First-principles data

Task: estimate the r²SCAN with HSE06 band edges result for a Sn substitutional on Si (Sn_Si) in α-quartz O₂Si (defect formation energy minimized over growth conditions).
Answer: formation energy for E_F in the middle of the band gap 1.75 eV

Task: estimate the r²SCAN with HSE06 band edges result for O vacancy in ZnGaAlO4 [Imma] (site 8i at 0.23 0.25 0.02, in the growth that favours it most) (remark: further charges may be stable).
Answer: formation energy for E_F in the middle of the band gap 1.28 eV